DFT results

| crystal | symmetry | case | method | remark | result |
|---|---|---|---|---|---|
| (100)-oriented tetragonal FeNiS2Tl surface | I-4m2 | 5.5 Å film | GGA-PBEsol | not the ground state | density of states within about 0.2 eV of the Fermi energy 0.505 states/eV per atom; spin polarisation near the Fermi level -28.50 %; max. atomic spin moment ms 0.406 Bohr magnetons |
| (11-20)-oriented rhombohedral CNNbTi surface | R3m | 7.7 Å film | r²SCAN | - | density of states within about 0.2 eV of the Fermi energy 0.391 states/eV per atom |